Calculated properties

Task: estimate the r2SCAN+rVV10 result for polar orthorhombic (Pca21) Hf0.5Zr0.5O2 with Ti on 6.25% of the cation sites ((001) film at +2% biaxial strain, one quasi-random Hf15Zr15Ti2O64 cell, single domain, axis 1 the long one and 3 along the polarization as counted from fluorite) (remark: not checked against measurements).
Answer: effective piezoelectric coefficient d33,f of a clamped film along the film normal -6.42 pm/V

Task: estimate the DFT (LDA) result for La-doped polar orthorhombic ZrO2 (Pca2₁) with La on 6.25% of cation sites and charge-compensating vacancies on 1.56% of O sites (Zr30La2O63 SQS (one configuration), (001) film, in-plane strain +3% biaxial, single domain, long axis labelled 1, polarization axis labelled 3 with its sense taken from the fluorite parent) (remark: not checked against measurements).
Answer: effective piezoelectric coefficient d33,f of a clamped film along the film normal -8.49 pm/V

Q: What does DFT (LDA) give for Ca-doped polar orthorhombic HfO2 (Pca2₁) with Ca on 3.12% of cation sites and charge-compensating vacancies on 1.56% of O sites (Hf31CaO63 SQS (one configuration), (111) film, in-plane strain -2% biaxial, single domain, long axis labelled 1, polarization axis labelled 3 with its sense taken from the fluorite parent) (remark: not checked against measurements)?
A: The effective piezoelectric coefficient d33,f of a clamped film along the film normal is -2.71 pm/V.

Q: What does DFT (LDA) give for w-Al0.75Sc0.25N with 6.25% Si and 2.08% compensating vacancies on the cation sublattice ((0001) thin film under -2% biaxial strain, one quasirandom Al32Sc12Si3N48 supercell, monodomain state) (remark: the same calculation in r2SCAN+rVV10 missed its lab check)?
A: The effective piezoelectric coefficient d33,f of a clamped film along the film normal is 6.80 pm/V.

Task: estimate the r2SCAN+rVV10 result for Zn-Zr co-doped wurtzite AlN with 8.33% Zn and 8.33% Zr on the cation sites ((0001) thin film under -3% biaxial strain, one quasirandom Al40Zn4Zr4N48 supercell, monodomain state) (remark: this method missed its lab check).
Answer: effective piezoelectric coefficient d33,f of a clamped film along the film normal 3.07 pm/V

Task: estimate the DFT-r2SCAN result for Sc-doped polar orthorhombic HfO2 (Pca2₁) with Sc on 6.25% of cation sites and charge-compensating vacancies on 1.56% of O sites (Hf30Sc2O63 SQS (one configuration), (111) film, in-plane strain 0% biaxial, single domain, long axis labelled 1, polarization axis labelled 3 with its sense taken from the fluorite parent) (remark: not checked against measurements).
Answer: effective piezoelectric coefficient d33,f of a clamped film along the film normal -1.47 pm/V

Q: What does DFT-r2SCAN give for wurtzite GaN doped with 8.33% In on the cation sites ((0001) thin film under -2% biaxial strain, one quasirandom Ga44In4N48 supercell, monodomain state) (remark: the same calculation in r2SCAN+rVV10 missed its lab check)?
A: The effective piezoelectric coefficient d33,f of a clamped film along the film normal is 1.34 pm/V.

Q: What does DFT-PBEsol give for the polar o-phase of Hf0.5Zr0.5O2 (Pca2₁) (Hf16Zr16O64 SQS (one configuration), (101) film, in-plane strain -3% biaxial, single domain, long axis labelled 1, polarization axis labelled 3 with its sense taken from the fluorite parent) (remark: not checked against measurements)?
A: The effective piezoelectric coefficient d33,f of a clamped film along the film normal is -7.07 pm/V.